Calculated properties

| crystal | symmetry | system | functional | remark | enthalpy of formation [eV atom⁻¹] | lab value |
|---|---|---|---|---|---|---|
| Sc5OsPd4 | P4/mmm | - | MS0 | - | -0.9 | - |
| ordered SnSe1.25Te0.75 | P3m1 | - | rev-vdW-DF2 | - | -0.1 | - |
| Pt4Ni3 | R3 | ferromagnetically ordered | BLYP | doubtful: it includes the strain energy of another functional's geometry | 0.0 | - |
| Pb3Sn2SSe4 | R3m | - | GAM | - | -0.4 | - |
| D022 Ni3Al | - | - | rSCAN | doubtful: it includes the strain energy of another functional's geometry | -0.4 | Ni3Al (L1_2, Pm-3m): formation enthalpy = -36.6 kcal/mol |
| LaGaO3 | Pm-3m | - | DFT-PBEsol | - | -2.8 | - |
| VHf2TaSi4 | Pmmm | - | DFT-r2SCAN | - | -0.3 | - |
| NbNi3Te4 | P-43m | - | PET-OMat-S (machine-learned potential) | - | -0.3 | - |
| Sc3Pd2Ga4 | P-6 | - | LAK | doubtful: it includes the strain energy of another functional's geometry | -0.7 | - |
| In4SnSe4 | Pa-3 | - | r²SCAN+D3(BJ)-ATM | - | -0.6 | - |
| Yb2PdAuSb2 | P-4m2 | - | SevenNet-l3i5 (machine-learned potential) | - | -0.9 | - |
| C6H6N2OSe2 | P21 | - | rVV10 | - | 0.0 | - |
| Li4Au3Sb | I4/mmm | - | DFT-r2SCAN | - | -0.5 | - |
| ordered In0.4Al0.6As0.2Sb0.8 | R3m | - | DFT-r2SCAN | - | -0.3 | - |
| Ba3Mg2Cu2As4 | P-3m1 | - | SCAN | doubtful: it includes the strain energy of another functional's geometry | -1.0 | - |
| Cd2V3O8 | C2/m | - | DFT-PBEsol | - | -2.0 | - |
| TlInSn2Bi2 | Cm | - | DFT-PBEsol | - | 0.0 | - |
| VW3Se8 | Imm2 | - | rev-vdW-DF2 | - | -0.6 | - |
| Na2SrBe2F8 | R-3m | - | PET-MAD-S 1.6 (machine-learned potential) | - | -3.6 | - |
| Al3B5N5As3 | P3m1 | - | TPSS | doubtful: it includes the strain energy of another functional's geometry | -0.3 | - |
| LuRu2BP | Cmcm | - | DFT-r2SCAN | - | -0.8 | - |
| TaNi | Pm-3m | - | MACE-MPA-0 (machine-learned potential) | - | -0.1 | - |
| TaCu2Al | P63/mmc | - | DFT-HSE06 | doubtful: it includes the strain energy of another functional's geometry | 0.0 | - |
| NbIr2Co | P4/mmm | - | DFT-HSE06 | - | -0.4 | - |
| Al6VCrMn8 | I4/mmm | - | DFT-r2SCAN | doubtful | -0.3 | - |
| Ba2ZrPdO6 | Fm-3m | - | DFT-PBEsol | - | -2.5 | - |
| Mn4PdAl5 | P4/mmm | - | DFT (LDA) | doubtful: it includes the strain energy of another functional's geometry | -0.3 | - |
| ordered AlP0.5Sb0.5 | P3m1 | - | DFT-PBEsol | - | -0.3 | - |
| Ti5ZnSi2 | I4/mmm | - | PET-OMAD-S (machine-learned potential) | - | -0.4 | - |
| MnFe2PtNi2 | P2/m | - | DFT-r2SCAN | doubtful: it includes the strain energy of another functional's geometry | -0.2 | - |
| TaTiSn2Se8 | C2/m | - | OFR2 | doubtful: it includes the strain energy of another functional's geometry | -0.7 | - |
| K2CaHfSe4 | P2/m | - | WC | doubtful: it includes the strain energy of another functional's geometry | -1.5 | - |